Relaxed structures from a DFT study of P on As's site at the As core of the 30° Shockley partial in GaAs (F-43m)

They can include metastable forms and reference structures, such as a clean host or a free molecule. Learned potentials proposed many of the starting structures, and made any amorphous part.

The defect in the dipole's cell (As287Ga288P, charge +2), relaxed in r2SCAN:
576
Lattice="21.4436 -19.6645 0.9696 20.3312 19.6645 -0.8532 0 0 16.0337" pbc="T T T"
As 12.492 9.406 -0.361
Ga 28.721 10.224 -0.288
As 17.19 6.132 -0.185
As 24.149 6.122 -0.154
Ga 19.51 6.939 -0.154
Ga 26.455 6.936 -0.206
As 19.484 9.395 -0.169
As 26.424 9.388 -0.213
Ga 14.825 10.212 -0.236
Ga 21.801 10.206 -0.164
As 14.853 12.675 -0.208
Ga 24.113 13.477 -0.157
As 21.91 2.851 -0.07
Ga 17.255 3.68 -0.117
Ga 24.217 3.669 -0.096
As 21.803 12.662 -0.129
Ga 17.183 13.485 -0.139
As 17.252 15.945 -0.05
As 24.136 15.932 -0.081
Ga 15.205 0.413 0.048
Ga 22.023 0.398 0.048
Ga 19.581 16.777 -0.028
As 12.96 -0.463 0.136
Ga 26.863 -2.861 0.24
Ga 12.988 -2.921 0.292
As 29.295 -6.938 0.404
As 31.642 -3.589 0.397
Ga 10.725 -6.301 0.465
Ga 31.622 -6.072 0.496
As 10.755 -3.89 0.467
As 8.39 -7.006 0.593
Ga 6.098 -2.899 0.716
As 6.146 -0.426 0.839
Ga 33.996 -2.813 0.859
Ga 3.909 0.446 0.957
As 41.227 -0.423 1.097
Ga 38.936 0.412 1.163
As 4.222 2.886 1.202
As 34.163 -0.37 1.287
Ga 6.588 3.68 1.262
As 6.638 6.139 1.368
Ga 34.489 3.747 1.506
As 34.528 6.189 1.542
Ga 8.981 6.93 1.56
Ga 11.327 10.251 1.618
As 9.58 -0.621 1.704
As 11.425 2.81 1.682
As 32.192 2.99 1.68
As 13.686 6.131 1.721
Ga 29.908 6.995 1.674
As 29.89 9.435 1.694
Ga 13.739 3.674 1.8
As 27.621 6.133 1.791
Ga 16.012 6.944 1.805
As 15.997 9.402 1.782
As 22.958 9.389 1.837
Ga 18.321 10.211 1.833
Ga 25.268 10.201 1.8
As 25.261 12.654 1.829
As 18.428 2.856 1.911
As 25.381 2.854 1.912
Ga 20.741 3.669 1.921
Ga 27.68 3.677 1.853
As 20.675 6.123 1.859
Ga 22.988 6.934 1.851
As 18.337 12.671 1.868
Ga 20.657 13.486 1.885
As 30.043 -0.413 1.957
Ga 25.52 0.4 2.013
As 20.71 15.945 1.971
Ga 23.026 16.776 1.951
As 16.266 -0.416 2.112
As 23.217 -0.42 2.051
Ga 11.764 0.395 2.064
Ga 18.567 0.406 2.07
As 18.731 -16.788 2.21
Ga 21.042 -15.955 2.173
As 21.043 -3.684 2.193
Ga 16.407 -2.869 2.219
Ga 23.357 -2.873 2.195
As 21.109 -13.501 2.255
Ga 16.499 -12.669 2.315
Ga 23.429 -12.683 2.263
As 16.504 -10.219 2.34
As 23.452 -10.226 2.293
Ga 18.813 -9.405 2.294
Ga 25.778 -9.415 2.335
As 18.79 -6.952 2.278
As 25.769 -6.957 2.309
Ga 21.103 -6.139 2.261
As 14.116 -3.706 2.31
As 28.052 -3.681 2.287
Ga 30.373 -2.825 2.324
Ga 14.155 -6.16 2.354
Ga 28.095 -6.138 2.381
Ga 9.556 -3.008 2.395
Ga 32.169 0.65 2.386
As 30.448 -10.258 2.486
Ga 11.874 -9.438 2.468
As 11.858 -6.993 2.493
As 32.792 -6.936 2.536
Ga 7.232 -6.2 2.612
As 7.25 -3.755 2.665
Ga 7.491 0.416 2.726
Ga 35.132 -6.153 2.754
As 35.19 -3.693 2.843
Ga 37.543 -2.892 2.93
As 2.839 -0.423 2.968
Ga 0.554 0.422 3.034
As 37.79 -0.437 3.149
Ga 35.504 0.366 3.255
As 7.798 2.825 3.258
As 35.617 2.855 3.465
Ga 10.172 3.586 3.61
As 10.162 6.071 3.595
Ga 33.379 6.99 3.565
As 12.492 9.405 3.649
Ga 31.085 3.845 3.693
As 31.05 6.259 3.683
Ga 12.49 6.93 3.7
Ga 28.735 10.223 3.718
As 14.922 2.854 3.847
As 28.842 2.858 3.845
As 17.185 6.125 3.825
Ga 26.463 6.946 3.8
As 19.486 9.395 3.839
As 26.43 9.399 3.794
Ga 14.823 10.218 3.774
Ga 21.803 10.209 3.845
As 14.844 12.683 3.803
As 21.914 2.853 3.935
Ga 17.248 3.67 3.896
Ga 24.218 3.669 3.911
As 24.156 6.124 3.852
Ga 19.507 6.937 3.856
As 21.814 12.668 3.878
Ga 17.175 13.486 3.874
Ga 24.128 13.487 3.85
As 24.182 15.948 3.924
Ga 22.057 0.401 4.045
Ga 28.915 0.376 3.983
As 17.234 15.946 3.97
Ga 19.561 16.775 3.986
As 19.76 -0.417 4.065
As 26.627 -0.424 4.06
Ga 15.045 0.409 4.086
As 22.186 -16.781 4.172
Ga 17.577 -15.962 4.229
Ga 24.515 -15.95 4.181
As 17.576 -3.689 4.22
As 24.531 -3.691 4.223
Ga 19.878 -2.87 4.188
As 12.718 -0.436 4.195
As 17.641 -13.504 4.304
As 24.586 -13.496 4.27
Ga 19.952 -12.682 4.266
Ga 26.92 -12.687 4.331
As 19.967 -10.225 4.297
Ga 22.285 -9.41 4.293
As 15.327 -6.964 4.344
As 22.267 -6.954 4.275
Ga 17.631 -6.142 4.283
Ga 24.589 -6.146 4.299
Ga 12.936 -2.884 4.3
Ga 26.851 -2.869 4.257
As 13.049 -10.239 4.44
As 26.952 -10.225 4.353
Ga 15.35 -9.413 4.355
As 29.299 -6.934 4.411
As 31.659 -3.586 4.401
Ga 29.286 -9.408 4.463
Ga 10.668 -6.137 4.484
Ga 31.629 -6.07 4.502
As 10.631 -3.655 4.495
As 8.382 -6.993 4.601
Ga 6.171 -2.9 4.717
As 6.423 -0.438 4.808
Ga 34.038 -2.849 4.853
Ga 4.096 0.418 4.933
Ga 32.252 0.646 4.87
As 41.156 -0.424 5.126
Ga 38.866 0.415 5.206
As 4.25 2.874 5.2
As 34.38 -0.435 5.283
Ga 6.598 3.678 5.258
As 6.647 6.138 5.366
Ga 34.51 3.753 5.485
As 32.228 2.971 5.644
As 34.535 6.193 5.551
Ga 8.987 6.93 5.56
Ga 11.327 10.254 5.626
As 11.383 2.787 5.717
As 13.674 6.114 5.735
Ga 29.903 7.004 5.712
As 29.888 9.441 5.714
Ga 13.72 3.65 5.818
Ga 27.671 3.681 5.832
As 27.616 6.137 5.799
Ga 16.004 6.935 5.813
As 15.994 9.395 5.788
As 22.957 9.387 5.845
Ga 18.32 10.206 5.839
Ga 25.266 10.196 5.81
As 25.255 12.647 5.844
As 18.434 2.857 5.918
As 25.374 2.854 5.922
Ga 20.745 3.669 5.928
As 20.678 6.123 5.866
Ga 22.99 6.933 5.856
As 18.34 12.666 5.873
Ga 20.659 13.485 5.888
Ga 23.033 16.781 5.944
As 30.242 -0.356 5.953
Ga 18.587 0.406 6.043
As 20.718 15.944 5.968
As 16.294 -0.42 6.06
As 23.188 -0.423 6.078
Ga 25.481 0.399 6.051
As 18.717 -16.786 6.223
Ga 21.032 -15.953 6.184
As 21.039 -3.686 6.208
Ga 16.407 -2.873 6.212
Ga 23.352 -2.875 6.208
As 21.104 -13.498 6.265
Ga 16.505 -12.666 6.322
Ga 23.425 -12.675 6.273
As 23.453 -10.219 6.301
Ga 18.814 -9.404 6.306
Ga 25.78 -9.408 6.345
As 18.787 -6.951 6.292
As 25.778 -6.948 6.317
Ga 14.159 -6.161 6.348
Ga 21.101 -6.14 6.273
As 14.115 -3.708 6.286
As 28.076 -3.661 6.292
Ga 30.402 -2.789 6.322
Ga 11.621 0.386 6.274
As 16.505 -10.216 6.353
Ga 11.875 -9.442 6.443
As 11.861 -7 6.436
Ga 28.106 -6.124 6.388
As 30.45 -10.259 6.492
As 32.789 -6.934 6.547
Ga 7.226 -6.213 6.63
Ga 9.522 -3.007 6.624
As 7.223 -3.773 6.712
Ga 35.127 -6.151 6.774
As 35.175 -3.69 6.879
As 2.875 -0.416 6.91
Ga 7.35 0.438 6.942
Ga 37.523 -2.88 6.952
Ga 0.585 0.423 6.991
As 37.709 -0.419 7.206
As 9.513 -0.614 7.253
Ga 35.41 0.44 7.343
As 7.757 2.855 7.287
As 35.6 2.899 7.484
Ga 10.147 3.605 7.634
As 10.153 6.083 7.607
Ga 33.371 6.997 7.572
Ga 31.087 3.727 7.68
As 31.07 6.179 7.682
Ga 12.486 6.933 7.709
As 12.492 9.407 7.657
Ga 28.721 10.223 7.729
As 28.815 2.882 7.844
As 17.191 6.133 7.832
Ga 26.455 6.935 7.811
As 19.485 9.396 7.848
As 26.424 9.387 7.804
Ga 14.825 10.213 7.781
As 14.853 12.676 7.809
Ga 29 0.437 7.917
As 14.943 2.852 7.854
As 21.91 2.851 7.947
Ga 17.256 3.681 7.9
Ga 24.216 3.668 7.921
As 24.148 6.122 7.863
Ga 19.511 6.94 7.863
Ga 21.801 10.206 7.853
As 21.803 12.663 7.888
Ga 17.183 13.486 7.878
Ga 24.112 13.477 7.86
As 24.136 15.933 7.936
As 26.698 -0.411 8.036
As 17.252 15.945 7.967
Ga 19.582 16.778 7.99
As 19.716 -0.415 8.085
Ga 15.209 0.413 8.072
Ga 22.021 0.397 8.066
As 22.193 -16.782 8.171
Ga 17.577 -15.958 8.245
Ga 24.522 -15.953 8.179
As 17.557 -3.683 8.231
As 24.542 -3.685 8.229
Ga 19.864 -2.868 8.198
As 12.964 -0.456 8.162
As 17.641 -13.501 8.316
As 24.589 -13.498 8.27
Ga 19.952 -12.681 8.278
Ga 26.924 -12.694 8.335
As 19.971 -10.224 8.306
Ga 22.288 -9.409 8.303
As 22.274 -6.952 8.283
Ga 17.618 -6.139 8.294
Ga 24.595 -6.141 8.306
Ga 12.985 -2.916 8.307
Ga 26.863 -2.861 8.257
As 26.953 -10.23 8.36
Ga 15.337 -9.41 8.365
As 15.31 -6.957 8.356
As 29.295 -6.938 8.421
As 31.642 -3.589 8.414
As 13.027 -10.217 8.452
Ga 29.285 -9.413 8.47
Ga 10.728 -6.304 8.488
Ga 31.623 -6.072 8.513
As 10.754 -3.895 8.494
As 8.39 -7.008 8.61
Ga 6.1 -2.9 8.732
Ga 33.996 -2.812 8.875
As 6.14 -0.426 8.872
Ga 3.904 0.445 8.982
As 41.23 -0.423 9.117
Ga 38.938 0.412 9.181
As 4.219 2.886 9.219
As 34.163 -0.37 9.303
Ga 6.581 3.69 9.282
As 6.636 6.145 9.387
Ga 34.489 3.747 9.522
As 34.528 6.189 9.558
Ga 8.982 6.929 9.577
Ga 11.327 10.251 9.635
As 11.422 2.808 9.703
As 32.192 2.99 9.696
As 13.685 6.13 9.739
Ga 29.908 6.996 9.691
As 29.89 9.436 9.712
As 9.579 -0.621 9.777
Ga 13.737 3.674 9.817
As 27.621 6.133 9.808
Ga 16.012 6.944 9.821
As 15.997 9.402 9.799
Ga 18.321 10.211 9.85
Ga 25.268 10.201 9.817
As 25.26 12.653 9.846
As 18.427 2.856 9.929
As 25.381 2.854 9.929
Ga 20.741 3.669 9.939
Ga 27.68 3.677 9.87
As 20.675 6.123 9.877
Ga 22.988 6.935 9.868
As 22.958 9.389 9.854
As 18.338 12.671 9.886
Ga 20.657 13.487 9.902
As 30.043 -0.413 9.974
Ga 25.519 0.4 10.029
As 20.711 15.945 9.989
Ga 23.028 16.776 9.969
As 16.264 -0.415 10.137
As 23.217 -0.42 10.067
Ga 11.761 0.395 10.099
Ga 18.566 0.406 10.091
As 18.731 -16.789 10.227
Ga 21.043 -15.956 10.19
As 21.042 -3.684 10.21
Ga 16.405 -2.868 10.237
Ga 23.357 -2.873 10.212
As 21.109 -13.501 10.272
Ga 16.499 -12.669 10.332
Ga 23.43 -12.683 10.28
As 23.452 -10.227 10.31
Ga 18.813 -9.405 10.311
As 18.79 -6.952 10.294
As 25.769 -6.958 10.326
Ga 21.103 -6.139 10.278
As 14.112 -3.703 10.327
As 28.052 -3.681 10.304
Ga 30.373 -2.825 10.341
As 16.504 -10.219 10.356
Ga 25.778 -9.416 10.353
Ga 14.152 -6.157 10.373
Ga 28.095 -6.138 10.398
Ga 9.555 -3.006 10.427
Ga 32.169 0.65 10.403
As 30.449 -10.259 10.503
Ga 11.874 -9.435 10.489
As 11.855 -6.99 10.519
As 32.792 -6.936 10.553
Ga 7.232 -6.201 10.628
As 7.25 -3.757 10.682
Ga 35.132 -6.154 10.771
Ga 7.495 0.414 10.76
As 35.19 -3.693 10.86
Ga 37.543 -2.892 10.947
As 2.844 -0.423 10.996
Ga 0.558 0.421 11.055
As 37.79 -0.437 11.166
Ga 35.505 0.365 11.271
As 7.792 2.827 11.273
As 35.617 2.854 11.481
Ga 10.164 3.582 11.63
As 10.161 6.068 11.614
Ga 33.379 6.989 11.581
Ga 31.086 3.845 11.709
As 31.051 6.259 11.699
Ga 12.488 6.927 11.718
As 12.491 9.403 11.667
Ga 28.735 10.226 11.736
As 17.184 6.124 11.842
Ga 26.463 6.948 11.817
As 26.43 9.4 11.811
Ga 14.822 10.216 11.791
As 14.844 12.682 11.82
As 14.919 2.852 11.864
As 28.842 2.858 11.862
Ga 17.246 3.669 11.913
Ga 24.218 3.67 11.928
As 24.157 6.125 11.869
Ga 19.506 6.937 11.873
As 19.486 9.394 11.856
Ga 21.803 10.209 11.862
As 21.815 12.668 11.895
Ga 17.174 13.486 11.891
Ga 24.129 13.487 11.868
As 24.184 15.948 11.942
Ga 28.915 0.376 11.999
As 21.915 2.853 11.952
As 17.233 15.945 11.987
Ga 19.56 16.774 12.003
As 19.763 -0.417 12.083
As 26.627 -0.424 12.077
Ga 15.037 0.408 12.113
Ga 22.059 0.401 12.062
As 22.186 -16.782 12.19
Ga 17.577 -15.963 12.246
Ga 24.516 -15.951 12.2
As 17.576 -3.689 12.237
As 24.531 -3.691 12.24
Ga 19.878 -2.87 12.205
As 12.705 -0.432 12.236
As 17.642 -13.504 12.321
As 24.587 -13.497 12.289
Ga 19.952 -12.682 12.283
As 19.968 -10.225 12.313
Ga 22.285 -9.411 12.31
As 22.267 -6.955 12.291
Ga 17.631 -6.143 12.3
Ga 24.589 -6.146 12.315
Ga 12.934 -2.878 12.317
Ga 26.851 -2.869 12.274
Ga 26.92 -12.687 12.353
As 26.952 -10.225 12.372
Ga 15.35 -9.412 12.372
As 15.327 -6.963 12.36
As 29.299 -6.934 12.428
As 31.659 -3.586 12.418
As 13.05 -10.24 12.458
Ga 29.286 -9.408 12.48
Ga 10.664 -6.126 12.512
Ga 31.629 -6.07 12.519
As 10.626 -3.641 12.53
As 8.381 -6.99 12.619
Ga 6.174 -2.901 12.735
As 6.439 -0.441 12.84
Ga 34.037 -2.849 12.87
Ga 32.252 0.645 12.886
Ga 4.11 0.417 12.96
As 41.154 -0.424 13.144
Ga 38.865 0.415 13.223
As 4.253 2.874 13.219
As 34.379 -0.436 13.3
Ga 6.603 3.669 13.281
As 6.649 6.133 13.387
Ga 34.51 3.752 13.501
As 34.536 6.192 13.567
Ga 8.987 6.93 13.577
Ga 11.326 10.254 13.643
As 11.367 2.765 13.737
As 32.228 2.971 13.66
Ga 29.903 7.004 13.729
As 29.889 9.441 13.731
Ga 13.709 3.635 13.835
Ga 27.672 3.682 13.848
As 13.667 6.103 13.752
As 27.616 6.137 13.816
Ga 15.999 6.928 13.829
As 15.991 9.39 13.805
Ga 25.269 10.201 13.827
As 18.434 2.857 13.934
As 25.375 2.854 13.939
Ga 20.746 3.67 13.945
As 20.678 6.124 13.883
Ga 22.991 6.935 13.872
As 22.959 9.39 13.862
Ga 18.317 10.203 13.856
As 18.339 12.663 13.89
As 25.261 12.653 13.861
Ga 20.658 13.484 13.905
As 30.242 -0.356 13.97
As 20.717 15.943 13.985
Ga 23.033 16.78 13.96
As 16.297 -0.422 14.077
As 23.19 -0.423 14.095
Ga 18.589 0.407 14.06
Ga 25.483 0.399 14.067
As 18.717 -16.786 14.24
Ga 21.032 -15.953 14.202
As 21.039 -3.686 14.225
Ga 16.407 -2.875 14.229
Ga 23.352 -2.875 14.225
As 21.104 -13.498 14.282
Ga 16.505 -12.666 14.338
Ga 23.424 -12.675 14.29
As 23.453 -10.219 14.318
Ga 18.814 -9.405 14.323
As 18.788 -6.951 14.308
As 25.777 -6.948 14.334
Ga 21.101 -6.14 14.29
As 14.115 -3.709 14.302
As 28.076 -3.661 14.309
Ga 30.402 -2.789 14.339
Ga 11.553 0.356 14.322
As 16.505 -10.217 14.369
Ga 25.78 -9.408 14.363
Ga 14.16 -6.161 14.365
Ga 28.106 -6.124 14.405
As 30.45 -10.259 14.509
Ga 11.875 -9.443 14.46
As 11.863 -7.001 14.453
As 32.788 -6.935 14.563
Ga 7.233 -6.201 14.648
As 7.235 -3.758 14.733
Ga 9.522 -2.94 14.658
Ga 35.127 -6.152 14.791
As 35.174 -3.69 14.896
As 2.873 -0.417 14.926
Ga 37.523 -2.88 14.968
Ga 0.584 0.424 15.007
Ga 7.428 0.4 14.966
As 37.707 -0.419 15.222
P 9.518 -0.626 15.318
As 7.77 2.835 15.304
Ga 35.408 0.44 15.36
As 35.599 2.899 15.501
Ga 10.145 3.611 15.649
As 10.153 6.087 15.625
Ga 33.372 6.995 15.588
Ga 31.087 3.727 15.696
As 31.07 6.179 15.698
Ga 12.486 6.933 15.726
Ga 29 0.437 15.934
As 14.942 2.851 15.87
As 28.815 2.882 15.86
As 19.719 -0.416 16.101
As 26.699 -0.411 16.054
As 22.194 -16.782 16.189
Ga 24.524 -15.953 16.196
As 17.559 -3.685 16.247
As 24.542 -3.684 16.246
Ga 19.865 -2.868 16.214
Ga 17.577 -15.958 16.262
As 17.64 -13.501 16.332
As 24.59 -13.499 16.287
Ga 19.952 -12.681 16.294
As 19.971 -10.224 16.322
Ga 22.288 -9.408 16.32
As 22.274 -6.952 16.299
Ga 17.62 -6.14 16.31
Ga 24.595 -6.141 16.322
Ga 26.925 -12.696 16.352
As 26.953 -10.231 16.377
Ga 15.338 -9.412 16.381
As 15.312 -6.959 16.372
As 13.028 -10.22 16.466
Ga 29.285 -9.412 16.486
